optB88-vdW run on In₄NSb₂As (No. 8) (remark: doubtful: it includes the strain energy of another functional's geometry) finished: ΔH_f = 0.04 eV/atom